When Lu$_2$FeCoC$_2$ in Pmmm is calculated with DFT (PBEsol), the shear modulus is 71 GPa and the Young's modulus is 185 GPa.

When Al$_6$NbW$_2$O$_9$ in P$\bar{3}$ (non-spin-polarized) is calculated with r2SCAN meta-GGA, the volume is 10.1 Å³ per atom.

We ran PBEsol+DMFT at 600 K with a fixed double counting on La$_2$RuZn$_4$ in P4/nmm and found that its magnetic ions' share of the states at the poorer edge of the gap by DMFT, taken as 0 if there is no gap or a wide band sets it is 0.00 %.

When Co$_7$BeSi$_3$ in R3m is calculated with DFT (PBEsol), the volume is 10.0 Å³ per atom.

We ran r2SCAN meta-GGA on Ag$_2$NbSbO$_6$ in C2 and found that its density is 5.51 g/cm³, its energy above competing phases is 90 meV/atom and its cohesive energy is 4.71 eV/atom.

We ran r2SCAN meta-GGA on Mn3Pd in P4/mmm and found that its density is 7.63 g/cm³, its energy above competing phases is 2 meV/atom, its cohesive energy is 3.72 eV/atom and its states at Fermi level is 0.51 per eV per atom.

We ran r2SCAN meta-GGA on FeGa$_2$Ge in Cmcm and found that its volume is 15.3 Å³ per atom.

We ran HSEsol on stannite-type copper cobalt germanium sulfide and found that its net moment is 0.00 μB per atom.

We ran r²SCAN+rVV10 on the (10$\bar{1}$3) surface of mercury(II) telluride (HgTe) in P$\bar{3}$m1 (remark: perhaps lowered by a distortion) and found that its surface energy is 0.14 J/m².

We ran r2SCAN meta-GGA on ZnIn2SiN4 in P21 and found that its net moment is 0.00 μB per atom.

When TaMo$_2$AlB$_4$ in Pmmm is calculated with r2SCAN meta-GGA, the energy of formation is -0.60 eV per atom.

We ran r²SCANh on CrTiMoO$_6$ in P4$_2$nm and found that its volume is 10.4 Å³ per atom.

We ran r2SCAN meta-GGA on Fe$_2$B$_7$ in Pbam and found that its bulk modulus is 267 GPa.

When Ca$_2$Y$_3$Co$_5$C$_5$ in P$\bar{4}$ is calculated with r2SCAN meta-GGA, the volume is 15.6 Å³ per atom.

When Mn$_2$TiO$_6$ in P4$_2$/mnm is calculated with HSE06 hybrid DFT, the largest atomic moment is 2.54 μB, the magnetisation is 0.00 T and the lead of parallel spins over the best other order is -17 meV per magnetic atom.

When CoTi$_2$Te$_5$ in P$\bar{3}$m1 is calculated with PET-OMat, harmonic, on a structure that the potential relaxed and DFT didn't, the lowest optical phonon at Γ (negative if imaginary) by a learned potential is -27 cm⁻¹, the highest phonon at Γ without the LO shift by a learned potential is 300 cm⁻¹, the lowest phonon among the waves that double the cell (negative if imaginary) by a learned potential is -87 cm⁻¹, the most imaginary phonon (negative, or 0 if there is none) by a learned potential is -87 cm⁻¹ and the top of the phonon spectrum by a learned potential is 337 cm⁻¹.

When Cs2Hg(TeO3)2 in C2/m is calculated with r2SCAN meta-GGA, the energy of formation is -1.25 eV per atom.

When Hf(CO3)2 in P-3 is calculated with r²SCAN+rVV10, the energy of formation is -2.18 eV per atom.

We ran r2SCAN meta-GGA on La2GdO4 in P-3m1 and found that its density is 6.77 g/cm³, its energy above competing phases is 33 meV/atom and its cohesive energy is 6.81 eV/atom.

We ran r2SCAN meta-GGA on Hg3IrO6 in C2/c and found that its shear modulus is 22 GPa and its Young's modulus is 58 GPa.

When Nb3N2 in P63/mmc is calculated with r2SCAN meta-GGA, the energy of formation is -1.00 eV per atom.

We ran r2SCAN meta-GGA on ScFeGe in Pnnm and found that its energy of formation is -0.45 eV per atom.

When Cd$_3$MnFe$_4$Ga$_4$S$_{16}$ in P$\bar{4}$2m is calculated with HSE06 hybrid DFT, the calculated band gap is 1.67 eV.

We ran r²SCAN+U on Ca2Cu3Mn3Tc8O24 in Pm-3 and found that its bulk modulus is 217 GPa.